Computed values

[PBE0-D3(BJ)//ωB97X-D3(BJ)] gas-phase dissociative electron attachment e⁻ + AlMe2(SiH3) → AlMe2⁻ + SiH3 (remark: not checked against measurements): reaction threshold energy from thermochemistry at 0 K = 2.14 eV
[B2GP-PLYP-D3(BJ)//ωB97X-D3(BJ)] the gas-phase dissociative electron attachment e⁻ + SnCl2(NEtMe) → SnCl(NEtMe)⁻ + Cl (remark: not checked against measurements): reaction threshold energy from thermochemistry at 0 K = 1.33 eV
[r2SCAN with HSE06 band edges] zinc-blende GeSi in F-43m, Pt on Si's site (remark: unreliable, as a larger cell changes the relaxation energy greatly): ⟨ħω⟩ (e⁻ capture, initial q = +1) = 25 meV
[r2SCAN meta-GGA] InGaZnO4 (amorphous, low density, 5.53 g/cm³), O atom (bonded to 1 In, 1 Ga and 1 Zn; to 1 In, 2 Ga and 1 Zn without the defect; 3.57 Å from the defect) at an O vacancy (charge +2; the missing O was bonded to 2 In and 1 Ga; nearest metals In at 2.1 Å, In at 2.5 Å, Ga at 2.6 Å, Ga at 3.2 Å and Zn at 3.6 Å) (remark: not checked against measurements; a learned potential made the glass; includes a lasting rearrangement of the glass; without the cell's charged background, about 0.2 eV higher per unit of positive charge; with the core hole its sign may differ): O 1s binding energy shift without final-state effects, relative to the O average in the defect-free film = 0.27 eV, O 1s binding energy shift in the initial-state approximation, relative to the same atom without the defect = -0.35 eV